Relaxed structures from a DFT study of Al substituting for Mo at the coincidence interface of tetragonal MoSi2(110) with Si-terminated 3C-SiC(111)

They can include metastable forms and reference structures, such as a clean host or a free molecule. Learned potentials proposed many of the starting structures, and made any amorphous part.

A periodic cell (AlC36Mo23Si84), relaxed in r2SCAN with the first 30 atoms held:
144
Lattice="9.0347 0 0 4.4959 7.8367 0 -0.4958 0.0552 24.0466" pbc="T T T"
Si 1.462 2.623 20.817
Si 4.448 2.596 20.824
Si 2.939 5.212 20.77
Si 4.48 7.847 20.835
Si 7.48 7.832 20.814
Si 10.461 7.825 20.773
Si 7.458 2.603 20.939
Si 5.952 5.205 20.933
Si 8.965 5.215 20.911
C 11.989 6.964 21.324
C 2.941 1.724 21.387
C 5.919 1.68 21.503
C 4.384 4.33 21.497
C 7.455 4.339 21.492
C 10.521 4.354 21.494
C 8.992 6.992 21.493
C 9.02 1.738 21.565
C 5.98 6.989 21.563
Si 11.907 6.914 23.203
Si 2.877 1.684 23.277
Si 9.576 2.962 23.502
Mo 2.838 4.301 23.549
Si 7.32 6.858 23.499
Mo 5.127 0.347 23.55
Mo 0.604 0.367 23.583
Si 7.329 1.659 23.645
Si 5.136 2.99 23.623
Si 5.071 5.556 23.643
Mo 7.377 4.29 23.733
Si 9.638 5.598 23.667
Si 2.21 0.927 1.7
Si 2.24 3.547 1.725
Si 4.487 7.479 1.702
Si 8.992 7.484 1.726
Si 6.727 0.904 1.762
Mo 4.474 2.239 1.78
Mo 9 2.243 1.808
Si 6.744 3.553 1.821
Si 4.439 4.856 1.764
Si 8.99 4.854 1.82
Mo 6.728 6.163 1.811
Mo 11.252 6.162 1.81
Mo 1.103 0.258 4.048
Mo 5.617 0.262 4.038
Si 3.366 1.57 4.004
Si 7.89 1.572 4.008
Si 5.592 2.861 4.018
Si 10.122 2.865 4.014
Mo 3.352 4.175 4.042
Si 5.616 5.493 4.02
Si 10.144 5.497 4.019
Si 7.849 6.786 4.021
Si 12.372 6.785 4.027
Mo 7.868 4.182 4.068
Si 2.222 0.883 6.274
Si 6.738 0.881 6.257
Mo 4.491 2.195 6.284
Mo 9.007 2.202 6.292
Si 2.244 3.514 6.269
Si 6.756 3.509 6.294
Si 4.466 4.798 6.294
Si 8.995 4.804 6.307
Mo 6.736 6.111 6.318
Mo 11.257 6.115 6.289
Si 4.484 7.425 6.289
Si 9.004 7.423 6.274
Mo 5.645 0.22 8.507
Si 3.352 1.528 8.521
Si 7.879 1.514 8.466
Si 5.63 2.833 8.546
Si 10.147 2.825 8.487
Mo 3.325 4.112 8.539
Si 7.869 6.742 8.527
Mo 1.089 0.23 8.577
Mo 7.905 4.105 8.629
Si 5.624 5.449 8.559
Si 10.153 5.432 8.597
Si 12.386 6.737 8.578
Mo 4.497 2.186 10.639
Al 9.011 2.147 10.704
Si 4.501 4.777 10.708
Mo 6.714 6.068 10.746
Mo 11.289 6.074 10.745
Si 9.01 7.414 10.694
Si 2.367 0.766 10.837
Si 6.652 0.812 10.778
Si 6.693 3.481 10.995
Si 8.992 4.951 10.961
Si 4.509 7.317 10.954
Si 2.337 3.483 11.063
Si 2.886 0.033 13.246
Si 4.458 2.622 13.151
Si 2.908 5.306 13.214
Si 6.019 5.32 13.228
Si 10.497 7.856 13.235
Si -0.039 0.046 13.296
Si 1.491 2.731 13.294
Si 7.441 2.741 13.277
Si 8.957 5.217 13.315
C 8.981 1.83 13.828
C 4.463 4.403 13.803
C 8.946 7.012 13.818
C 2.953 1.777 13.888
C 5.979 1.774 13.875
C 11.987 7.031 13.944
C 7.458 4.423 14.002
C 10.482 4.43 13.978
C 5.933 7.027 13.98
Si 4.462 4.391 15.739
Si 2.953 1.776 15.769
Si 5.978 1.777 15.777
Si 8.981 1.797 15.784
Si 7.462 4.395 15.845
Si 10.477 4.396 15.829
Si 5.949 7.006 15.833
Si 8.955 7.003 15.77
Si 11.982 7.008 15.815
C 1.451 0.919 16.425
C 4.461 0.905 16.395
C 7.486 0.916 16.428
C 2.961 3.512 16.404
C 5.955 3.514 16.438
C 4.449 6.118 16.435
C 10.461 6.14 16.423
C 8.97 3.52 16.464
C 7.462 6.134 16.459
Si 1.455 0.897 18.306
Si 4.463 0.886 18.286
Si 7.484 0.894 18.318
Si 2.956 3.497 18.289
Si 5.961 3.499 18.343
Si 4.451 6.108 18.318
Si 7.46 6.103 18.349
Si 10.46 6.113 18.304
Si 8.96 3.5 18.353
C 1.442 2.634 18.942
C 4.456 2.621 18.94
C 2.937 5.233 18.901
C 7.456 7.846 18.937
C 4.462 7.858 18.945
C 10.464 7.854 18.903
C 7.463 2.61 19.007
C 5.941 5.241 19.002
C 8.973 5.242 18.994

A periodic cell (AlC36Mo23Si84), relaxed in r2SCAN with the first 30 atoms held:
144
Lattice="9.0347 0 0 4.4959 7.8367 0 -0.4958 0.0552 24.0466" pbc="T T T"
Si 1.462 2.623 20.817
Si 4.448 2.596 20.824
Si 2.939 5.212 20.77
Si 4.48 7.847 20.835
Si 7.48 7.832 20.814
Si 10.461 7.825 20.773
Si 7.458 2.603 20.939
Si 5.952 5.205 20.933
Si 8.965 5.215 20.911
C 11.989 6.964 21.324
C 2.941 1.724 21.387
C 5.919 1.68 21.503
C 4.384 4.33 21.497
C 7.455 4.339 21.492
C 10.521 4.354 21.494
C 8.992 6.992 21.493
C 9.02 1.738 21.565
C 5.98 6.989 21.563
Si 11.907 6.914 23.203
Si 2.877 1.684 23.277
Si 9.576 2.962 23.502
Mo 2.838 4.301 23.549
Si 7.32 6.858 23.499
Mo 5.127 0.347 23.55
Mo 0.604 0.367 23.583
Si 7.329 1.659 23.645
Si 5.136 2.99 23.623
Si 5.071 5.556 23.643
Mo 7.377 4.29 23.733
Si 9.638 5.598 23.667
Si 2.203 0.978 1.695
Si 2.232 3.599 1.729
Si 4.481 7.53 1.703
Si 8.985 7.538 1.727
Si 6.717 0.957 1.765
Mo 4.469 2.292 1.784
Mo 8.995 2.293 1.814
Si 6.735 3.604 1.821
Si 4.43 4.906 1.763
Si 8.982 4.905 1.815
Mo 6.724 6.214 1.812
Mo 11.245 6.217 1.807
Mo 1.092 0.36 4.049
Mo 5.604 0.365 4.046
Si 3.353 1.671 4.007
Si 7.877 1.673 4.022
Si 5.577 2.96 4.018
Si 10.11 2.964 4.021
Mo 3.341 4.273 4.047
Si 5.605 5.594 4.019
Si 10.133 5.599 4.007
Si 7.837 6.888 4.018
Si 12.358 6.886 4.011
Mo 7.857 4.279 4.069
Si 2.195 1.027 6.282
Si 6.726 1.036 6.275
Mo 4.47 2.343 6.311
Mo 8.992 2.342 6.315
Si 2.216 3.654 6.282
Si 6.745 3.661 6.297
Si 8.969 4.949 6.28
Si 4.456 4.95 6.277
Mo 6.718 6.265 6.313
Mo 11.238 6.264 6.285
Si 4.474 7.58 6.268
Si 8.981 7.575 6.277
Mo 5.621 0.387 8.549
Si 3.319 1.707 8.509
Si 5.612 3.031 8.517
Si 10.108 5.636 8.481
Si 12.361 6.942 8.465
Mo 1.046 0.389 8.598
Si 7.864 1.724 8.574
Si 10.098 3.02 8.588
Mo 3.316 4.356 8.554
Mo 7.888 4.351 8.584
Si 5.603 5.641 8.565
Si 7.84 6.934 8.567
Mo 4.474 2.389 10.609
Al 11.248 6.286 10.718
Si 2.203 1.063 10.79
Si 6.673 1.147 10.808
Mo 8.994 2.413 10.834
Si 2.286 3.591 10.828
Si 6.725 3.675 10.805
Si 4.547 4.902 10.765
Mo 6.716 6.289 10.814
Si 8.932 7.711 10.791
Si 8.947 5.008 10.962
Si 4.467 7.621 10.963
Si 4.46 2.526 13.136
Si 1.367 2.512 13.226
Si 6.019 5.196 13.245
Si 7.391 7.687 13.215
Si 10.452 7.795 13.235
Si 7.537 2.556 13.265
Si 2.946 5.106 13.252
Si 8.976 5.136 13.309
Si 4.44 7.749 13.336
C 2.93 1.645 13.802
C 4.486 4.276 13.847
C 5.983 1.695 13.868
C 10.478 4.252 13.912
C 8.954 6.9 13.874
C 11.939 6.871 13.864
C 8.967 1.636 13.998
C 7.479 4.284 13.952
C 5.925 6.891 13.998
Si 2.943 1.675 15.725
Si 5.974 1.695 15.771
Si 4.467 4.296 15.764
Si 7.467 4.296 15.822
Si 10.473 4.281 15.796
Si 5.946 6.911 15.847
Si 8.953 6.912 15.782
Si 11.959 6.901 15.797
Si 8.976 1.677 15.851
C 1.464 0.823 16.446
C 4.454 0.825 16.381
C 7.463 0.808 16.436
C 2.957 3.414 16.385
C 5.963 3.43 16.443
C 4.435 6.035 16.43
C 10.453 6.03 16.408
C 8.968 3.427 16.464
C 7.46 6.037 16.456
Si 1.463 0.842 18.316
Si 4.458 0.838 18.28
Si 7.473 0.832 18.323
Si 2.952 3.441 18.282
Si 5.964 3.449 18.345
Si 7.458 6.047 18.349
Si 4.445 6.06 18.319
Si 10.458 6.053 18.299
Si 8.959 3.45 18.354
C 1.441 2.587 18.941
C 4.455 2.576 18.934
C 2.935 5.183 18.897
C 4.46 7.813 18.944
C 7.459 7.795 18.939
C 10.454 7.8 18.899
C 7.463 2.56 19.005
C 5.937 5.197 18.999
C 8.972 5.194 18.994

A periodic cell (AlC36Mo23Si84), relaxed in r2SCAN with the first 30 atoms held:
144
Lattice="9.0347 0 0 4.4959 7.8367 0 -0.4958 0.0552 24.0466" pbc="T T T"
Si 1.462 2.623 20.817
Si 4.448 2.596 20.824
Si 2.939 5.212 20.77
Si 4.48 7.847 20.835
Si 7.48 7.832 20.814
Si 10.461 7.825 20.773
Si 7.458 2.603 20.939
Si 5.952 5.205 20.933
Si 8.965 5.215 20.911
C 11.989 6.964 21.324
C 2.941 1.724 21.387
C 5.919 1.68 21.503
C 4.384 4.33 21.497
C 7.455 4.339 21.492
C 10.521 4.354 21.494
C 8.992 6.992 21.493
C 9.02 1.738 21.565
C 5.98 6.989 21.563
Si 11.907 6.914 23.203
Si 2.877 1.684 23.277
Si 9.576 2.962 23.502
Mo 2.838 4.301 23.549
Si 7.32 6.858 23.499
Mo 5.127 0.347 23.55
Mo 0.604 0.367 23.583
Si 7.329 1.659 23.645
Si 5.136 2.99 23.623
Si 5.071 5.556 23.643
Mo 7.377 4.29 23.733
Si 9.638 5.598 23.667
Si 2.198 0.966 1.7
Si 2.227 3.587 1.729
Si 4.477 7.519 1.705
Si 8.982 7.525 1.727
Si 6.716 0.946 1.765
Mo 4.465 2.28 1.784
Mo 8.991 2.281 1.814
Si 6.734 3.594 1.823
Si 4.426 4.896 1.763
Si 8.979 4.894 1.82
Mo 6.72 6.202 1.812
Mo 11.241 6.205 1.812
Mo 5.599 0.341 4.043
Si 3.345 1.649 4.008
Si 7.872 1.65 4.023
Si 5.572 2.937 4.018
Si 10.101 2.942 4.023
Mo 3.331 4.252 4.044
Si 5.598 5.574 4.013
Si 10.125 5.575 4.022
Si 7.829 6.864 4.017
Si 12.351 6.866 4.029
Mo 1.082 0.34 4.057
Mo 7.851 4.255 4.076
Si 2.191 0.999 6.28
Si 6.717 1 6.28
Mo 4.46 2.308 6.287
Mo 8.981 2.311 6.34
Si 2.202 3.625 6.284
Si 6.728 3.626 6.294
Si 4.434 4.914 6.267
Si 8.96 4.921 6.311
Mo 6.707 6.232 6.314
Mo 11.226 6.233 6.294
Si 4.46 7.543 6.3
Si 8.981 7.543 6.265
Mo 5.599 0.367 8.511
Si 3.314 1.674 8.526
Si 5.581 2.98 8.524
Mo 3.307 4.283 8.5
Si 5.554 5.58 8.5
Si 7.843 6.915 8.49
Si 7.86 1.691 8.566
Si 10.081 2.974 8.593
Mo 7.813 4.328 8.65
Si 10.104 5.603 8.587
Si 12.351 6.888 8.574
Mo 1.091 0.34 8.65
Mo 4.459 2.344 10.631
Si 6.713 1.02 10.728
Si 4.342 4.894 10.723
Al 6.689 6.191 10.748
Mo 11.234 6.244 10.737
Mo 8.98 2.372 10.822
Si 2.216 3.62 10.766
Si 9.073 7.636 10.755
Si 6.686 3.497 10.923
Si 9.068 4.913 10.928
Si 2.208 1.058 10.984
Si 4.37 7.641 10.957
Si 4.465 2.546 13.148
Si 2.915 5.218 13.193
Si 10.507 7.743 13.198
Si 7.379 7.861 13.237
Si 1.382 2.562 13.251
Si 7.558 2.564 13.262
Si 6.04 5.137 13.287
Si 8.95 5.167 13.273
Si 4.474 7.76 13.325
C 6.005 1.68 13.825
C 4.463 4.315 13.81
C 8.93 6.951 13.802
C 2.941 1.743 13.891
C 10.474 4.315 13.894
C 5.979 6.888 13.928
C 11.992 6.92 13.945
C 8.998 1.651 13.996
C 7.507 4.281 13.978
Si 4.467 4.324 15.75
Si 2.957 1.722 15.764
Si 5.993 1.701 15.752
Si 7.486 4.307 15.835
Si 10.478 4.316 15.784
Si 5.973 6.92 15.82
Si 8.954 6.942 15.753
Si 11.987 6.934 15.817
Si 8.992 1.695 15.851
C 1.479 0.832 16.438
C 4.468 0.846 16.378
C 5.966 3.443 16.421
C 2.96 3.457 16.399
C 4.463 6.055 16.428
C 7.478 6.053 16.446
C 10.458 6.065 16.395
C 7.478 0.836 16.451
C 8.986 3.444 16.469
Si 1.469 0.848 18.314
Si 4.468 0.849 18.278
Si 7.48 0.849 18.328
Si 2.956 3.463 18.287
Si 5.967 3.457 18.336
Si 4.458 6.072 18.317
Si 7.467 6.058 18.345
Si 10.459 6.07 18.291
Si 8.968 3.461 18.355
C 1.449 2.594 18.94
C 4.457 2.588 18.932
C 2.94 5.203 18.895
C 4.466 7.823 18.946
C 7.466 7.804 18.937
C 10.46 7.813 18.901
C 7.467 2.574 19.005
C 5.946 5.204 18.995
C 8.978 5.205 18.993

A periodic cell (AlC36Mo23Si84), relaxed in r2SCAN with the first 30 atoms held:
144
Lattice="9.0347 0 0 4.4959 7.8367 0 -0.4958 0.0552 24.0466" pbc="T T T"
Si 1.462 2.623 20.817
Si 4.448 2.596 20.824
Si 2.939 5.212 20.77
Si 4.48 7.847 20.835
Si 7.48 7.832 20.814
Si 10.461 7.825 20.773
Si 7.458 2.603 20.939
Si 5.952 5.205 20.933
Si 8.965 5.215 20.911
C 11.989 6.964 21.324
C 2.941 1.724 21.387
C 5.919 1.68 21.503
C 4.384 4.33 21.497
C 7.455 4.339 21.492
C 10.521 4.354 21.494
C 8.992 6.992 21.493
C 9.02 1.738 21.565
C 5.98 6.989 21.563
Si 11.907 6.914 23.203
Si 2.877 1.684 23.277
Si 9.576 2.962 23.502
Mo 2.838 4.301 23.549
Si 7.32 6.858 23.499
Mo 5.127 0.347 23.55
Mo 0.604 0.367 23.583
Si 7.329 1.659 23.645
Si 5.136 2.99 23.623
Si 5.071 5.556 23.643
Mo 7.377 4.29 23.733
Si 9.638 5.598 23.667
Si 2.213 0.905 1.698
Si 2.243 3.524 1.725
Si 4.49 7.457 1.7
Si 8.999 7.462 1.725
Si 6.733 0.881 1.762
Mo 4.48 2.216 1.781
Mo 9.004 2.222 1.813
Si 6.75 3.529 1.816
Si 4.441 4.831 1.763
Si 8.996 4.831 1.818
Mo 6.732 6.142 1.813
Mo 11.257 6.138 1.813
Mo 1.111 0.217 4.049
Mo 5.63 0.218 4.044
Si 3.375 1.529 3.996
Si 7.902 1.529 4.019
Si 5.6 2.815 4.01
Si 10.13 2.821 4.024
Mo 3.356 4.134 4.047
Si 5.623 5.45 4.01
Si 10.158 5.453 4.015
Si 7.861 6.745 4.015
Si 12.382 6.743 4.028
Mo 7.877 4.137 4.067
Si 2.224 0.821 6.267
Si 6.766 0.822 6.272
Mo 4.502 2.128 6.284
Mo 9.025 2.129 6.311
Si 2.247 3.44 6.289
Si 6.778 3.445 6.28
Si 4.478 4.734 6.275
Si 9.007 4.732 6.29
Mo 6.745 6.054 6.298
Mo 11.272 6.051 6.324
Si 4.506 7.369 6.297
Si 9.021 7.361 6.261
Mo 5.647 0.152 8.536
Si 3.374 1.419 8.461
Si 5.656 2.745 8.466
Mo 7.881 4.033 8.546
Si 5.642 5.362 8.52
Si 7.878 6.648 8.483
Mo 1.139 0.151 8.601
Si 7.911 1.447 8.584
Si 10.125 2.725 8.617
Mo 3.384 3.995 8.574
Si 10.147 5.332 8.555
Si 12.415 6.668 8.562
Si 9.023 7.122 10.602
Al 4.503 2.117 10.706
Si 4.47 4.86 10.688
Mo 6.704 5.938 10.695
Mo 11.294 5.957 10.68
Si 6.831 3.401 10.816
Si 2.13 3.468 10.847
Si 6.738 0.649 10.859
Si 2.309 0.657 10.925
Mo 9.016 2.1 10.893
Si 4.486 7.321 10.942
Si 8.985 4.726 11.03
Si 5.99 0.129 13.196
Si 2.885 5.373 13.185
Si 6.024 5.384 13.199
Si -0.046 0.101 13.311
Si 2.88 0.128 13.252
Si 1.433 2.741 13.288
Si 7.495 2.742 13.272
Si 4.435 2.755 13.254
Si 8.965 5.274 13.301
C 4.452 4.512 13.812
C 8.942 7.081 13.781
C 2.947 1.863 13.898
C 5.958 1.868 13.862
C 11.957 7.099 13.914
C 8.98 1.846 13.954
C 7.458 4.45 13.963
C 10.483 4.456 13.954
C 5.942 7.085 13.969
Si 8.951 7.042 15.746
Si 2.952 1.826 15.786
Si 5.965 1.832 15.782
Si 8.98 1.828 15.841
Si 7.46 4.424 15.822
Si 10.475 4.423 15.814
Si 4.454 4.451 15.755
Si 5.95 7.051 15.825
Si 11.966 7.057 15.796
C 4.458 0.94 16.387
C 1.459 0.953 16.443
C 7.466 0.955 16.435
C 2.96 3.557 16.412
C 5.948 3.562 16.438
C 4.44 6.175 16.426
C 7.461 6.165 16.438
C 10.454 6.172 16.401
C 8.966 3.56 16.472
Si 1.458 0.918 18.317
Si 4.461 0.906 18.285
Si 7.474 0.916 18.323
Si 2.953 3.522 18.295
Si 5.959 3.526 18.344
Si 4.446 6.137 18.315
Si 7.458 6.122 18.339
Si 10.456 6.133 18.294
Si 8.957 3.526 18.357
C -0.038 0.045 18.944
C 4.454 2.64 18.937
C 1.44 2.654 18.943
C 2.935 5.257 18.897
C 7.456 7.862 18.934
C 10.459 7.869 18.901
C 7.46 2.631 19.006
C 5.937 5.265 18.996
C 8.971 5.264 18.991

A periodic cell (AlC36Mo23Si84), relaxed in r2SCAN with the first 30 atoms held:
144
Lattice="9.0347 0 0 4.4959 7.8367 0 -0.4958 0.0552 24.0466" pbc="T T T"
Si 1.462 2.623 20.817
Si 4.448 2.596 20.824
Si 2.939 5.212 20.77
Si 4.48 7.847 20.835
Si 7.48 7.832 20.814
Si 10.461 7.825 20.773
Si 7.458 2.603 20.939
Si 5.952 5.205 20.933
Si 8.965 5.215 20.911
C 11.989 6.964 21.324
C 2.941 1.724 21.387
C 5.919 1.68 21.503
C 4.384 4.33 21.497
C 7.455 4.339 21.492
C 10.521 4.354 21.494
C 8.992 6.992 21.493
C 9.02 1.738 21.565
C 5.98 6.989 21.563
Si 11.907 6.914 23.203
Si 2.877 1.684 23.277
Si 9.576 2.962 23.502
Mo 2.838 4.301 23.549
Si 7.32 6.858 23.499
Mo 5.127 0.347 23.55
Mo 0.604 0.367 23.583
Si 7.329 1.659 23.645
Si 5.136 2.99 23.623
Si 5.071 5.556 23.643
Mo 7.377 4.29 23.733
Si 9.638 5.598 23.667
Si 2.2 0.973 1.698
Si 2.229 3.593 1.727
Si 4.479 7.525 1.705
Si 8.982 7.532 1.726
Si 6.718 0.952 1.764
Mo 4.465 2.286 1.778
Mo 8.995 2.285 1.807
Si 6.734 3.601 1.817
Si 4.429 4.905 1.761
Si 8.98 4.901 1.814
Mo 6.72 6.213 1.805
Mo 11.244 6.213 1.806
Mo 5.6 0.352 4.035
Si 3.349 1.661 4.008
Si 7.869 1.661 4.014
Si 5.575 2.952 4.008
Si 10.107 2.958 4.012
Mo 3.334 4.267 4.035
Mo 7.852 4.27 4.047
Si 5.597 5.584 4.012
Si 10.127 5.588 4.015
Si 7.835 6.879 4.011
Si 12.351 6.876 4.028
Mo 1.086 0.35 4.062
Si 2.198 1.02 6.28
Si 6.721 1.023 6.272
Mo 4.47 2.332 6.27
Mo 8.977 2.338 6.299
Si 2.202 3.645 6.276
Si 6.738 3.647 6.255
Si 4.452 4.938 6.274
Si 8.958 4.932 6.264
Mo 6.717 6.239 6.303
Mo 11.219 6.246 6.289
Si 4.452 7.557 6.295
Si 8.974 7.551 6.275
Mo 5.602 0.396 8.507
Si 3.333 1.707 8.503
Si 7.884 1.664 8.549
Si 5.578 3.002 8.508
Mo 3.324 4.318 8.499
Mo 1.068 0.392 8.554
Si 10.133 2.957 8.575
Si 10.143 5.642 8.595
Si 5.564 5.669 8.551
Si 12.343 6.917 8.598
Si 7.806 6.981 8.564
Al 7.858 4.33 8.719
Mo 4.474 2.386 10.607
Si 2.204 1.056 10.809
Si 6.702 1.064 10.76
Mo 8.978 2.442 10.773
Si 2.229 3.674 10.819
Si 4.449 4.982 10.753
Mo 6.735 6.26 10.758
Mo 11.229 6.276 10.765
Si 8.975 7.623 10.797
Si 6.655 3.638 11.005
Si 4.453 7.603 10.986
Si 8.999 5.029 11.072
Si 4.464 2.535 13.13
Si 1.394 2.541 13.227
Si 2.918 5.192 13.219
Si 7.414 7.709 13.218
Si 10.495 7.728 13.227
Si 7.516 2.579 13.283
Si 6.024 5.192 13.256
Si 4.455 7.763 13.348
Si 8.98 5.142 13.359
C 2.941 1.66 13.81
C 5.986 1.67 13.841
C 4.467 4.301 13.817
C 10.495 4.27 13.933
C 8.961 6.91 13.898
C 8.979 1.669 13.971
C 7.477 4.293 13.989
C 5.948 6.902 13.988
C 11.983 6.903 13.962
Si 2.953 1.687 15.728
Si 4.465 4.311 15.748
Si 5.98 1.692 15.761
Si 8.982 1.698 15.841
Si 7.47 4.304 15.843
Si 10.484 4.293 15.805
Si 5.959 6.916 15.845
Si 8.961 6.921 15.793
Si 11.98 6.917 15.832
C 1.467 0.833 16.438
C 4.461 0.834 16.389
C 7.474 0.829 16.45
C 2.966 3.424 16.392
C 5.959 3.433 16.435
C 4.454 6.039 16.446
C 10.463 6.042 16.426
C 8.976 3.439 16.476
C 7.468 6.046 16.471
Si 1.465 0.847 18.311
Si 4.463 0.844 18.281
Si 7.478 0.843 18.327
Si 2.958 3.447 18.283
Si 5.964 3.451 18.341
Si 4.454 6.061 18.324
Si 10.461 6.058 18.305
Si 8.964 3.456 18.358
Si 7.462 6.052 18.355
C 1.446 2.591 18.944
C 4.457 2.58 18.941
C 2.94 5.188 18.903
C 4.464 7.817 18.948
C 7.461 7.801 18.942
C 10.459 7.806 18.904
C 7.465 2.567 19.011
C 5.942 5.198 19.006
C 8.976 5.199 19.003

A periodic cell (AlC36Mo23Si84), relaxed in r2SCAN with the first 30 atoms held:
144
Lattice="9.0347 0 0 4.4959 7.8367 0 -0.4958 0.0552 24.0466" pbc="T T T"
Si 1.462 2.623 20.817
Si 4.448 2.596 20.824
Si 2.939 5.212 20.77
Si 4.48 7.847 20.835
Si 7.48 7.832 20.814
Si 10.461 7.825 20.773
Si 7.458 2.603 20.939
Si 5.952 5.205 20.933
Si 8.965 5.215 20.911
C 11.989 6.964 21.324
C 2.941 1.724 21.387
C 5.919 1.68 21.503
C 4.384 4.33 21.497
C 7.455 4.339 21.492
C 10.521 4.354 21.494
C 8.992 6.992 21.493
C 9.02 1.738 21.565
C 5.98 6.989 21.563
Si 11.907 6.914 23.203
Si 2.877 1.684 23.277
Si 9.576 2.962 23.502
Mo 2.838 4.301 23.549
Si 7.32 6.858 23.499
Mo 5.127 0.347 23.55
Mo 0.604 0.367 23.583
Si 7.329 1.659 23.645
Si 5.136 2.99 23.623
Si 5.071 5.556 23.643
Mo 7.377 4.29 23.733
Si 9.638 5.598 23.667
Si 2.204 0.977 1.689
Si 2.232 3.599 1.726
Si 4.482 7.529 1.699
Si 8.986 7.535 1.725
Si 6.72 0.958 1.762
Mo 4.47 2.291 1.777
Mo 8.994 2.296 1.806
Si 6.737 3.605 1.823
Si 4.433 4.906 1.76
Si 8.984 4.906 1.819
Mo 6.727 6.21 1.804
Mo 11.247 6.217 1.803
Mo 1.093 0.359 4.019
Mo 5.609 0.36 4.032
Si 3.355 1.669 3.995
Si 7.876 1.668 4.011
Si 5.58 2.958 4.017
Si 10.115 2.965 4.013
Mo 3.341 4.274 4.033
Si 5.603 5.591 4.008
Si 10.137 5.597 4.019
Si 7.843 6.887 4.011
Si 12.359 6.884 4.014
Mo 7.861 4.277 4.078
Si 2.198 1.021 6.229
Si 4.476 7.575 6.23
Si 6.734 1.03 6.273
Mo 4.464 2.334 6.267
Mo 9 2.33 6.303
Si 2.215 3.648 6.28
Si 6.735 3.653 6.292
Si 4.458 4.955 6.27
Si 8.986 4.956 6.304
Mo 6.716 6.271 6.294
Mo 11.252 6.27 6.286
Si 8.98 7.57 6.274
Mo 5.601 0.406 8.502
Si 3.346 1.72 8.501
Si 5.585 3.018 8.514
Mo 3.326 4.328 8.496
Mo 7.857 4.334 8.545
Si 7.828 1.78 8.565
Si 10.075 3.07 8.576
Si 5.625 5.578 8.554
Si 10.127 5.644 8.611
Si 7.872 6.884 8.554
Si 12.325 6.917 8.576
Al 1.059 0.396 8.665
Mo 4.448 2.384 10.605
Si 6.732 1.074 10.784
Mo 8.99 2.385 10.779
Si 2.24 3.69 10.798
Si 6.695 3.678 10.818
Si 4.453 5.022 10.773
Mo 6.684 6.331 10.756
Mo 11.249 6.306 10.764
Si 8.98 7.655 10.778
Si 2.221 1.088 10.956
Si 8.978 5.034 10.95
Si 4.439 7.617 11.14
Si 4.455 2.526 13.125
Si 1.37 2.514 13.243
Si 7.536 2.546 13.249
Si 2.907 5.193 13.22
Si 6.008 5.2 13.239
Si 7.394 7.699 13.249
Si 10.495 7.709 13.226
Si 8.963 5.128 13.297
Si 4.436 7.745 13.425
C 2.934 1.654 13.823
C 5.985 1.659 13.821
C 4.458 4.295 13.808
C 7.467 4.276 13.94
C 10.474 4.261 13.903
C 8.952 6.889 13.876
C 8.969 1.656 14.019
C 5.943 6.884 14.028
C 11.958 6.883 14.007
Si 2.943 1.678 15.737
Si 5.978 1.683 15.749
Si 4.458 4.306 15.742
Si 7.464 4.294 15.814
Si 10.469 4.286 15.791
Si 8.953 6.906 15.784
Si 8.974 1.688 15.866
Si 5.954 6.903 15.869
Si 11.964 6.903 15.856
C 4.457 0.822 16.38
C 2.955 3.42 16.384
C 5.955 3.425 16.421
C 10.447 6.027 16.433
C 1.462 0.823 16.455
C 7.462 0.819 16.462
C 8.965 3.436 16.474
C 4.444 6.028 16.459
C 7.466 6.029 16.47
Si 1.462 0.842 18.32
Si 4.46 0.837 18.277
Si 7.471 0.838 18.333
Si 2.951 3.444 18.279
Si 5.961 3.447 18.333
Si 10.452 6.05 18.308
Si 4.449 6.055 18.33
Si 8.957 3.454 18.357
Si 7.46 6.042 18.355
C 1.441 2.588 18.944
C 4.453 2.576 18.934
C 2.934 5.183 18.905
C 7.46 7.794 18.942
C 10.453 7.8 18.907
C 7.46 2.564 19.011
C 5.939 5.192 19.007
C 8.971 5.193 19.009
C 4.46 7.813 18.953
